We ran rev-vdW-DF2 on splitting of chemisorbed CH<sub>3</sub>C(CH<sub>2</sub>)CH<sub>3</sub> into adsorbed CH<sub>3</sub>C(CH<sub>2</sub>)CH<sub>2</sub> and a hydrogen adatom on Si-terminated MoSi<sub>2</sub>(112) with the tetragonal structure (remark: this method missed its lab check) and found that its energy barrier for the surface reaction from the adsorbed initial state is 0.71 eV and its E<sub>TS</sub> relative to the gas-phase reactant is -0.48 eV.
We ran RPBE//rev-vdW-DF2 on the elementary step CH<sub>3</sub>C(CH<sub>3</sub>)OH* + * → CH<sub>3</sub>C(CH<sub>3</sub>)O* + H* on Cu(111) and found that its energy barrier for the surface reaction from the adsorbed initial state is 0.07 eV.